crystal; system; theory; remark; result
AlMe2Cl adsorbed on Si0.5Ge0.5(100)-(2×1), with one Cl on each dimer atom; adsorbed as the whole molecule, 0.82 per square nanometre; ωB97M-V//r2SCAN+rVV10; "not checked against measurements; one random arrangement of the alloy; counts from the monomer, though the vapour can be largely dimers; at best metastable, as a reacted form is lower in r2SCAN+rVV10"; electronic adsorption energy ΔE_ads, exothermic negative -0.60 eV
AlH3(ads) on Ir(111); -; RPBE//rev-vdW-DF2; "the same calculation in rev-vdW-DF2 missed its lab check; a bond is so stretched that an adsorbate may be little more than its pieces"; "adsorbate binding energy (negative = attractive) -3.64 eV; formation energy with respect to solid Al and gas-phase H2 -2.34 eV"
AlMeCl2 adsorbed on Si(100)-(2×1), with one OH and one H on each dimer, and every OH on the same side of the row; adsorbed as the whole molecule, 0.85 per square nanometre; ωB97M-V//r2SCAN+rVV10; "not checked against measurements; counts from the monomer, though the vapour can be largely dimers"; electronic adsorption energy ΔE_ads, exothermic negative -1.89 eV
butanal adsorbed on 4H-SiC(0001), with one OH on each top Si atom; adsorbed as the whole molecule, 1.02 per square nanometre; HSE06-D3//r2SCAN+rVV10; "not checked against measurements; an idealized termination"; electronic adsorption energy ΔE_ads, exothermic negative -0.46 eV